La3SnO in P-1
functional: r2SCAN+rVV10
modulus of rigidity: 19.0 GPa
elastic modulus (E): 50.0 GPa
Poisson ratio: 0.31
density: 6.26 g/cm3
bulk modulus −V(∂P/∂V): 43.8 GPa
elastic anisotropy index Aᵁ: 1.4